Computed values

## GaInZnO4 (R3m), Au-on-Ga substitution, ordered structure, neutral charge state
PBEsol results
dNN(Au–O): 1.99 angstrom
Au–O stretching force constant for the nearest O atom: 14.6 eV/Å²
Au–O distance to the 2nd nearest O atom: 2.00 angstrom
Au–O stretching force constant for the 2nd nearest O atom: 13.7 eV/Å²
Au–O distance (3rd to 4th nearest O atoms): 2.02 angstrom
radial force constant per pair for the 3rd to 4th shortest Au–O distances: 11.3 eV/Å²